## α-cristobalite SiO2(101) with 4.9 single silanols per nm², band of the torsion of NH2 bonded to Hf (mixed with the bend of OH bonded to Hf and Si; one mode per cell) at the reacting site after the step O-HfBr3* + NH3 → O-HfBr2(NH2)* + HBr (earlier: HfBr4 binds at O-H and loses Br as HBr), 1.6 nm² cell
HSE06-D3(BJ) results
remark: such values missed their lab check in r2SCAN+rVV10; the product may have lower forms; less sure, as it couples to atoms that were held
harmonic frequency: 427 1/cm